First-principles data

Q: What does rev-vdW-DF2//r2SCAN+rVV10 give for the reaction O-AlCl2* + H2 → O-AlHCl* + HCl (co-reactant's ligand exchange; following O-H* + AlCl3 → O-AlCl2* + HCl; the grafted Al is bonded to one O and one OH of the surface) on (101) face of α-cristobalite (SiO₂) bearing 4.9 single silanols (≡Si–OH) per square nanometre (in-plane supercell area of 1.63 nm²) (remark: r2SCAN+rVV10 missed its lab check on barriers)?
A: The E_act (adsorbed reactants → TS) is 1.77 eV, the transition-state energy relative to the separated reactants is 1.68 eV and the reverse activation energy relative to the adsorbed products is 0.50 eV.

Q: What does PBEsol (partly with r2SCAN force constants) + T-matrix and Boltzmann transport give for a P-for-Be substitution (PBe) in wurtzite BeO (space group #186) (N_defect = 1e20 cm^-3, charge state +1, free-carrier scattering omitted) (remark: the same calculation in r2SCAN missed its lab check on dopants that give free carriers; the defect's scattering is probably a little low; from a small supercell, whose images affect the defect strongly; rough, as an atom is too loosely held to be harmonic)?
A: The in-plane (⊥ c) lattice thermal conductivity at 300 K is 114 W/m·K and the lattice contribution to the thermal conductivity in the c direction at 300 K is 127 W/m·K.